Simulation summary

DFT-r2SCAN gives CaCuSn2 [Cmcm] a volume-specific absorption cross-section σ_abs/V of a small sphere in H₂O (400–700 nm) of 15 μm²/μm³ and a volume-specific absorption cross-section σ_abs/V of a small sphere in H₂O (700–1350 nm) of 6.4 μm²/μm³.

DFT-r2SCAN predicts that BaCaZn2In2 [P-3m1] has a volume-specific absorption cross-section σ_abs/V of a small sphere in H₂O (400–700 nm) of 19 μm²/μm³ and a volume-specific absorption cross-section σ_abs/V of a small sphere in H₂O (700–1350 nm) of 4.9 μm²/μm³.

DFT-r2SCAN predicts that Ti3WMo2B4 [Amm2] has a volume-specific absorption cross-section σ_abs/V of a small sphere in H₂O (400–700 nm) of 11 μm²/μm³ and a volume-specific absorption cross-section σ_abs/V of a small sphere in H₂O (700–1350 nm) of 4.2 μm²/μm³.

DFT-r2SCAN predicts that Ta4NbSn2 [R-3m] has a volume-specific absorption cross-section σ_abs/V of a small sphere in H₂O (400–700 nm) of 11 μm²/μm³ and a volume-specific absorption cross-section σ_abs/V of a small sphere in H₂O (700–1350 nm) of 4.5 μm²/μm³.

DFT-r2SCAN predicts that MoRh2Pt6 [P42/mnm] has a volume-specific absorption cross-section σ_abs/V of a small sphere in H₂O (400–700 nm) of 7.6 μm²/μm³ and a volume-specific absorption cross-section σ_abs/V of a small sphere in H₂O (700–1350 nm) of 1.9 μm²/μm³.

DFT-r2SCAN gives SrCu4Ga6 [P-6m2] a volume-specific absorption cross-section σ_abs/V of a small sphere in H₂O (400–700 nm) of 11 μm²/μm³ and a volume-specific absorption cross-section σ_abs/V of a small sphere in H₂O (700–1350 nm) of 2.8 μm²/μm³.

DFT-r2SCAN gives Li3Mg4Cu [P4/mmm] a volume-specific absorption cross-section σ_abs/V of a small sphere in H₂O (400–700 nm) of 16 μm²/μm³ and a volume-specific absorption cross-section σ_abs/V of a small sphere in H₂O (700–1350 nm) of 5.0 μm²/μm³.

DFT-r2SCAN predicts that CaLaIr4 [F-43m] has a volume-specific absorption cross-section σ_abs/V of a small sphere in H₂O (400–700 nm) of 14 μm²/μm³ and a volume-specific absorption cross-section σ_abs/V of a small sphere in H₂O (700–1350 nm) of 2.4 μm²/μm³.

DFT-r2SCAN gives Sr2Ni2AsP [P-6m2] a volume-specific absorption cross-section σ_abs/V of a small sphere in H₂O (400–700 nm) of 32 μm²/μm³ and a volume-specific absorption cross-section σ_abs/V of a small sphere in H₂O (700–1350 nm) of 5.7 μm²/μm³.

DFT-r2SCAN gives SrCa4Ir [Immm] a volume-specific absorption cross-section σ_abs/V of a small sphere in H₂O (400–700 nm) of 49 μm²/μm³ and a volume-specific absorption cross-section σ_abs/V of a small sphere in H₂O (700–1350 nm) of 9.3 μm²/μm³.

DFT-r2SCAN predicts that Ca2Rh3IrAs4 [P-4m2] has a volume-specific absorption cross-section σ_abs/V of a small sphere in H₂O (400–700 nm) of 24 μm²/μm³ and a volume-specific absorption cross-section σ_abs/V of a small sphere in H₂O (700–1350 nm) of 6.4 μm²/μm³.

DFT-r2SCAN predicts that Mn3Ga [Fm-3m] has a volume-specific absorption cross-section σ_abs/V of a small sphere in H₂O (400–700 nm) of 14 μm²/μm³ and a volume-specific absorption cross-section σ_abs/V of a small sphere in H₂O (700–1350 nm) of 8.0 μm²/μm³.

DFT-r2SCAN predicts that Pd8Zn2As [Immm] has a volume-specific absorption cross-section σ_abs/V of a small sphere in H₂O (400–700 nm) of 19 μm²/μm³ and a volume-specific absorption cross-section σ_abs/V of a small sphere in H₂O (700–1350 nm) of 4.6 μm²/μm³.

DFT-r2SCAN gives Pd5AgS [P4/mmm] a volume-specific absorption cross-section σ_abs/V of a small sphere in H₂O (400–700 nm) of 17 μm²/μm³ and a volume-specific absorption cross-section σ_abs/V of a small sphere in H₂O (700–1350 nm) of 4.7 μm²/μm³.

DFT-r2SCAN predicts that Zr4Ir7Ga6 [Im-3m] has a volume-specific absorption cross-section σ_abs/V of a small sphere in H₂O (400–700 nm) of 8.1 μm²/μm³ and a volume-specific absorption cross-section σ_abs/V of a small sphere in H₂O (700–1350 nm) of 3.1 μm²/μm³.

DFT-r2SCAN gives Li15Ge4 [I-43d] a volume-specific absorption cross-section σ_abs/V of a small sphere in H₂O (400–700 nm) of 17 μm²/μm³ and a volume-specific absorption cross-section σ_abs/V of a small sphere in H₂O (700–1350 nm) of 5.8 μm²/μm³.

DFT-r2SCAN gives Zr3Co3Zn [Cmcm] a volume-specific absorption cross-section σ_abs/V of a small sphere in H₂O (400–700 nm) of 13 μm²/μm³ and a volume-specific absorption cross-section σ_abs/V of a small sphere in H₂O (700–1350 nm) of 4.0 μm²/μm³.

DFT-r2SCAN gives Ag2ZnAl [P2/m] a volume-specific absorption cross-section σ_abs/V of a small sphere in H₂O (400–700 nm) of 11 μm²/μm³ and a volume-specific absorption cross-section σ_abs/V of a small sphere in H₂O (700–1350 nm) of 3.2 μm²/μm³.

DFT-r2SCAN predicts that HfTaNiP [P21/m] has a volume-specific absorption cross-section σ_abs/V of a small sphere in H₂O (400–700 nm) of 12 μm²/μm³ and a volume-specific absorption cross-section σ_abs/V of a small sphere in H₂O (700–1350 nm) of 5.9 μm²/μm³.

DFT-r2SCAN gives Ca2Pd3Sb2 [C2/m] a volume-specific absorption cross-section σ_abs/V of a small sphere in H₂O (400–700 nm) of 21 μm²/μm³ and a volume-specific absorption cross-section σ_abs/V of a small sphere in H₂O (700–1350 nm) of 7.4 μm²/μm³.

DFT-r2SCAN gives YRu2SiP [I4mm] a volume-specific absorption cross-section σ_abs/V of a small sphere in H₂O (400–700 nm) of 17 μm²/μm³ and a volume-specific absorption cross-section σ_abs/V of a small sphere in H₂O (700–1350 nm) of 7.3 μm²/μm³.

DFT-r2SCAN predicts that ZnSc6S5 [C2/m] has a volume-specific absorption cross-section σ_abs/V of a small sphere in H₂O (400–700 nm) of 35 μm²/μm³ and a volume-specific absorption cross-section σ_abs/V of a small sphere in H₂O (700–1350 nm) of 6.6 μm²/μm³.

r²SCAN+rVV10 predicts that Ba2PdBi5 [I4mm] has a volume-specific absorption cross-section σ_abs/V of a small sphere in H₂O (400–700 nm) of 22 μm²/μm³ and a volume-specific absorption cross-section σ_abs/V of a small sphere in H₂O (700–1350 nm) of 5.3 μm²/μm³.

DFT-r2SCAN predicts that ordered Fe2CoSn0.5Si0.5 [P-4m2] has a volume-specific absorption cross-section σ_abs/V of a small sphere in H₂O (400–700 nm) of 16 μm²/μm³ and a volume-specific absorption cross-section σ_abs/V of a small sphere in H₂O (700–1350 nm) of 6.0 μm²/μm³.